Calculated properties

TiN (100), bare, bis(ethylcyclopentadienyl)ruthenium adsorbed on a full inhibitor layer of acetone (bound by acetone → C3H5O* + ½ H2; 3.4 per nm²), slab cell with a surface area of 1.78 nm² | r2SCAN+rVV10 | d(C_mol···H_inh), shortest: 2.46 angstrom | Δz of the precursor's Ru from the undisturbed layer's top heavy atom, positive above it: 3.0 angstrom | net molecular charge in the adsorbed state (Bader partitioning): 0.01 e
bare Cu(111), Si(NCO)4 adsorbed on a full inhibitor layer of butanethiol (bound by BuSH → C4H9S* + ½ H2; 6.1 per nm²), 1.48 nm² cell | r2SCAN+rVV10 | d(C_mol···H_inh), shortest: 2.70 angstrom | Δz of the precursor's Si from the undisturbed layer's top heavy atom, positive above it: 3.6 angstrom | net molecular charge in the adsorbed state (Bader partitioning): -0.02 e